{"compound": "RuRhCuSi", "space_group": "#216", "method": "r2SCAN", "optical reflectivity R at 450 nm [%]": 45, "optical reflectivity R at 550 nm [%]": 49, "optical reflectivity R at 633 nm [%]": 51, "optical reflectivity R at 650 nm [%]": 52}
{"compound": "Nb2VIr", "space_group": "P42/mmc", "method": "r2SCAN", "optical reflectivity R at 450 nm [%]": 63, "optical reflectivity R at 550 nm [%]": 66, "optical reflectivity R at 633 nm [%]": 65, "optical reflectivity R at 650 nm [%]": 66}
{"compound": "YTiIr₂Ga", "space_group": "#119", "method": "r2SCAN", "optical reflectivity R at 450 nm [%]": 52, "optical reflectivity R at 550 nm [%]": 54, "optical reflectivity R at 633 nm [%]": 45, "optical reflectivity R at 650 nm [%]": 45}
{"compound": "La₅As₄Se", "space_group": "#71", "method": "r2SCAN+rVV10", "optical reflectivity R at 450 nm [%]": 30, "optical reflectivity R at 550 nm [%]": 31, "optical reflectivity R at 633 nm [%]": 33, "optical reflectivity R at 650 nm [%]": 33}
{"compound": "NbNi₂B₂", "space_group": "#139", "method": "r2SCAN", "optical reflectivity R at 450 nm [%]": 45, "optical reflectivity R at 550 nm [%]": 55, "optical reflectivity R at 633 nm [%]": 56, "optical reflectivity R at 650 nm [%]": 56}
{"compound": "Ti4Mo2Al3", "space_group": "C2/m", "method": "r2SCAN", "optical reflectivity R at 450 nm [%]": 51, "optical reflectivity R at 550 nm [%]": 54, "optical reflectivity R at 633 nm [%]": 57, "optical reflectivity R at 650 nm [%]": 58}
{"compound": "BaCa₂MgCu", "space_group": "#123", "method": "r2SCAN", "optical reflectivity R at 450 nm [%]": 44, "optical reflectivity R at 550 nm [%]": 59, "optical reflectivity R at 633 nm [%]": 60, "optical reflectivity R at 650 nm [%]": 61}
{"compound": "Pd6Ag5Au", "space_group": "C2/m", "method": "r2SCAN", "optical reflectivity R at 450 nm [%]": 56, "optical reflectivity R at 550 nm [%]": 57, "optical reflectivity R at 633 nm [%]": 59, "optical reflectivity R at 650 nm [%]": 60}
{"compound": "La4Ir7Ge6", "space_group": "Im-3m", "method": "r2SCAN", "optical reflectivity R at 450 nm [%]": 50, "optical reflectivity R at 550 nm [%]": 53, "optical reflectivity R at 633 nm [%]": 52, "optical reflectivity R at 650 nm [%]": 51}
{"compound": "Y3NbAl8", "space_group": "R3m", "method": "r2SCAN", "optical reflectivity R at 450 nm [%]": 56, "optical reflectivity R at 550 nm [%]": 58, "optical reflectivity R at 633 nm [%]": 59, "optical reflectivity R at 650 nm [%]": 59}
{"compound": "Ir₃PdAl₄", "space_group": "#123", "method": "r2SCAN", "optical reflectivity R at 450 nm [%]": 36, "optical reflectivity R at 550 nm [%]": 42, "optical reflectivity R at 633 nm [%]": 49, "optical reflectivity R at 650 nm [%]": 51}
{"compound": "ZrNbAl₄", "space_group": "#216", "method": "r2SCAN", "optical reflectivity R at 450 nm [%]": 52, "optical reflectivity R at 550 nm [%]": 50, "optical reflectivity R at 633 nm [%]": 55, "optical reflectivity R at 650 nm [%]": 54}
{"compound": "Ag5Au2Te4", "space_group": "C2/m", "method": "r2SCAN+rVV10", "optical reflectivity R at 450 nm [%]": 36, "optical reflectivity R at 550 nm [%]": 37, "optical reflectivity R at 633 nm [%]": 34, "optical reflectivity R at 650 nm [%]": 33}
{"compound": "La3Ag2Al", "space_group": "P4/mmm", "method": "r2SCAN", "optical reflectivity R at 450 nm [%]": 53, "optical reflectivity R at 550 nm [%]": 55, "optical reflectivity R at 633 nm [%]": 59, "optical reflectivity R at 650 nm [%]": 60}
{"compound": "Ba₂SrSn₂Sb₄", "space_group": "#12", "method": "r2SCAN+rVV10", "optical reflectivity R at 450 nm [%]": 46, "optical reflectivity R at 550 nm [%]": 42, "optical reflectivity R at 633 nm [%]": 42, "optical reflectivity R at 650 nm [%]": 41}
{"compound": "Y₄SbTe₇", "space_group": "#115", "method": "r2SCAN+rVV10", "optical reflectivity R at 450 nm [%]": 37, "optical reflectivity R at 550 nm [%]": 29, "optical reflectivity R at 633 nm [%]": 29, "optical reflectivity R at 650 nm [%]": 31}
{"compound": "Li₂Pd₃Ge", "space_group": "#164", "method": "r2SCAN", "optical reflectivity R at 450 nm [%]": 49, "optical reflectivity R at 550 nm [%]": 55, "optical reflectivity R at 633 nm [%]": 63, "optical reflectivity R at 650 nm [%]": 64}
{"compound": "Ba₅Au₂Zn₅", "space_group": "#12", "method": "r2SCAN", "optical reflectivity R at 450 nm [%]": 55, "optical reflectivity R at 550 nm [%]": 56, "optical reflectivity R at 633 nm [%]": 58, "optical reflectivity R at 650 nm [%]": 59}
{"compound": "Rh₆IrZn", "space_group": "#12", "method": "r2SCAN", "optical reflectivity R at 450 nm [%]": 75, "optical reflectivity R at 550 nm [%]": 78, "optical reflectivity R at 633 nm [%]": 81, "optical reflectivity R at 650 nm [%]": 81}
{"compound": "HfBe₂", "space_group": "#191", "method": "r2SCAN", "optical reflectivity R at 450 nm [%]": 37, "optical reflectivity R at 550 nm [%]": 55, "optical reflectivity R at 633 nm [%]": 62, "optical reflectivity R at 650 nm [%]": 63}
{"compound": "Ti2VB6", "space_group": "P6/mmm", "method": "r2SCAN", "optical reflectivity R at 450 nm [%]": 51, "optical reflectivity R at 550 nm [%]": 56, "optical reflectivity R at 633 nm [%]": 59, "optical reflectivity R at 650 nm [%]": 58}
{"compound": "U₂Os₂Zn", "space_group": "#71", "method": "r2SCAN", "optical reflectivity R at 450 nm [%]": 55, "optical reflectivity R at 550 nm [%]": 55, "optical reflectivity R at 633 nm [%]": 56, "optical reflectivity R at 650 nm [%]": 56}
{"compound": "YNbB₄", "space_group": "#71", "method": "r2SCAN", "optical reflectivity R at 450 nm [%]": 45, "optical reflectivity R at 550 nm [%]": 51, "optical reflectivity R at 633 nm [%]": 52, "optical reflectivity R at 650 nm [%]": 53}
{"compound": "ScNi₂Al₄", "space_group": "#62", "method": "r2SCAN", "optical reflectivity R at 450 nm [%]": 50, "optical reflectivity R at 550 nm [%]": 47, "optical reflectivity R at 633 nm [%]": 47, "optical reflectivity R at 650 nm [%]": 48}
{"compound": "Ca₆PdIn₅", "space_group": "#71", "method": "r2SCAN", "optical reflectivity R at 450 nm [%]": 52, "optical reflectivity R at 550 nm [%]": 53, "optical reflectivity R at 633 nm [%]": 60, "optical reflectivity R at 650 nm [%]": 62}
{"compound": "Ni₃CuGe₂", "space_group": "#74", "method": "r2SCAN", "optical reflectivity R at 450 nm [%]": 45, "optical reflectivity R at 550 nm [%]": 51, "optical reflectivity R at 633 nm [%]": 53, "optical reflectivity R at 650 nm [%]": 54}
{"compound": "MoRhPd", "space_group": "#107", "method": "r2SCAN", "optical reflectivity R at 450 nm [%]": 66, "optical reflectivity R at 550 nm [%]": 66, "optical reflectivity R at 633 nm [%]": 67, "optical reflectivity R at 650 nm [%]": 69}
{"compound": "La₃RhPd₂Sn₃", "space_group": "#189", "method": "r2SCAN", "optical reflectivity R at 450 nm [%]": 49, "optical reflectivity R at 550 nm [%]": 49, "optical reflectivity R at 633 nm [%]": 51, "optical reflectivity R at 650 nm [%]": 52}
{"compound": "Zr2PI2", "space_group": "P-3m1", "method": "r2SCAN+rVV10", "optical reflectivity R at 450 nm [%]": 32, "optical reflectivity R at 550 nm [%]": 21, "optical reflectivity R at 633 nm [%]": 27, "optical reflectivity R at 650 nm [%]": 29}
{"compound": "Hf2ZrB6", "space_group": "P6/mmm", "method": "r2SCAN", "optical reflectivity R at 450 nm [%]": 51, "optical reflectivity R at 550 nm [%]": 51, "optical reflectivity R at 633 nm [%]": 53, "optical reflectivity R at 650 nm [%]": 54}
{"compound": "CaLaPd", "space_group": "#14", "method": "r2SCAN", "optical reflectivity R at 450 nm [%]": 46, "optical reflectivity R at 550 nm [%]": 49, "optical reflectivity R at 633 nm [%]": 57, "optical reflectivity R at 650 nm [%]": 57}
{"compound": "Sc₃NiSi₂", "space_group": "#62", "method": "r2SCAN", "optical reflectivity R at 450 nm [%]": 44, "optical reflectivity R at 550 nm [%]": 48, "optical reflectivity R at 633 nm [%]": 51, "optical reflectivity R at 650 nm [%]": 52}